DFT results

According to r²SCAN shifted to the HSE06 gap, CaTe2O5 in Pbcn has a long-wavelength index of refraction of 1.92, an electronic part of the relative permittivity (εel) of 3.69, a refractive index at 589 nm of 1.98, a long-wavelength Δn of 0.040, a birefringence Δn at 589 nm of 0.045 and a νd of 23.